DFT results

Ag3PO4 [P-3m1], +0.5% uniaxial strain along [11-20]
functional: HSE06
calculated bandgap: 1.69 eV

Ga3Al3P2Bi4 [P3m1]
functional: revM06
remark: doubtful
calculated bandgap: 0.16 eV

Na2AcYS4 [P2/m], at 6 GPa
functional: HSE06
calculated bandgap: 3.08 eV

CaMg2P2 [P-3m1]
functional: HSE06
calculated bandgap: 2.13 eV